At the DFT (PBEsol) level, Cu_Al–V_Al defect complex in trigonal Al3Cu2 (space group P-3m1, No. 164) (remark: the same calculation in r2SCAN missed its lab check on diffusion in compounds; its lowest form is Cu vacancy plus 2 × Cu on Al's site; a lower path may exist) shows a migration energy along c, referenced to the lowest-energy metastable state on the migration path of 0.73 eV.
According to DFT (PBEsol), Sc_Si–V_Si defect complex in orthorhombic scandium monosilicide (space group Cmcm, No. 63) (remark: the same calculation in r2SCAN missed its lab check on diffusion in compounds) has a migration energy along c, referenced to the lowest-energy metastable state on the migration path of 0.75 eV.
According to DFT (PBEsol), Ni_Si–V_Si defect complex in orthorhombic nickel monosilicide (space group Pnma, No. 62) (remark: the same calculation in r2SCAN missed its lab check on diffusion in compounds; its lowest form is Ni vacancy plus 2 × Ni on Si's site; a lower path may exist) has a migration energy along c, referenced to the lowest-energy metastable state on the migration path of 1.52 eV and an activated-state energy for defect transport in the c direction, measured from the unreconstructed structure of 1.64 eV.
According to RPBE, the Ta adatom on Si-terminated CuAl2-type Ta2Si(211) (ideal cut) (remark: the same calculation in r2SCAN missed its lab check on pure metals' adatoms; its lowest form is Ta on Si's site plus Si adatom; another, rearranged cut of this plane is lower; this ideal face wouldn't be stable in equilibrium) has a diffusion barrier across [-111] measured from the lowest-energy metastable state on the pathway of 2.06 eV and a transition-state energy relative to the unreconstructed defect for migration perpendicular to [-111] of 1.86 eV.
At the RPBE level, an aluminum vacancy defect in orthorhombic NiAl3 (space group Pnma, No. 62) (remark: the same calculation in r2SCAN missed its lab check on diffusion in compounds) shows a migration energy along c, referenced to the lowest-energy metastable state on the migration path of 0.30 eV.
According to RPBE, a single La adatom on the La-terminated (100) surface of C15-Al2La (without reconstruction, thermodynamically most stable termination) (remark: the same calculation in r2SCAN missed its lab check on pure metals' adatoms; its lowest form is La on Al's site plus Al adatom; uses lower magnetic states in which it wasn't relaxed; this ideal face wouldn't be stable in equilibrium) has a migration barrier counted from the lowest metastable state on its path (along the faster of two perpendicular surface axes) of 0.14 eV.
According to r2SCAN meta-GGA, Ni on Al's site paired with one Al vacancy in Ni2Al3 (space group P-3m1) (remark: this method missed its lab check on diffusion in compounds; its lowest form is Ni vacancy plus 2 × Ni on Al's site; a lower path may exist) has a migration energy along c, referenced to the lowest-energy metastable state on the migration path of 1.13 eV and an activated-state energy for defect transport in the c direction, measured from the unreconstructed structure of 1.21 eV.
At the DFT (PBEsol) level, an adsorbed Hf atom on the mixed Hf–Si termination of C49-type HfSi2(001) (surface reconstruction not considered) (remark: the same calculation in r2SCAN missed its lab check on pure metals' adatoms; its lowest form is Hf on Si's site plus Si adatom; a lower path may exist; uses lower magnetic states in which it wasn't relaxed; this ideal face wouldn't be stable in equilibrium) shows a diffusion barrier across [100] measured from the lowest-energy metastable state on the pathway of 2.98 eV and a transition-state energy relative to the unreconstructed defect for migration perpendicular to [100] of 3.13 eV.
According to r2SCAN meta-GGA, the niobium adatom on the silicon-terminated (10-11) face of C40-phase NbSi2 (as-cleaved surface cell kept, top atoms shifted to the lowest minimum found) (remark: this method missed its lab check on pure metals' adatoms; its lowest form is Nb on Si's site plus Si adatom; a lower path may exist; uses lower magnetic states in which it wasn't relaxed; this form of the face wouldn't be stable in equilibrium) has a diffusion barrier across [010] measured from the lowest-energy metastable state on the pathway of 1.72 eV.
At the RPBE level, Al on W's site paired with one W vacancy in Al5W (space group P6322) (remark: the same calculation in r2SCAN missed its lab check on diffusion in compounds; its lowest form is Al vacancy plus 2 × Al on W's site) shows a migration energy along c, referenced to the lowest-energy metastable state on the migration path of 4.10 eV.
At the r2SCAN meta-GGA level, the Al vacancy on Al/Cu-terminated C2/m CuAl(100) (ideal cut, lowest-energy termination, cell with β = 125°) (remark: this method missed its lab check on pure metals' adatoms; its lowest form is Al vacancy plus Cu vacancy plus Cu adatom; this ideal face wouldn't be stable in equilibrium) shows a diffusion barrier across [0-10] measured from the lowest-energy metastable state on the pathway of 1.58 eV and a transition-state energy relative to the unreconstructed defect for migration perpendicular to [0-10] of 1.58 eV.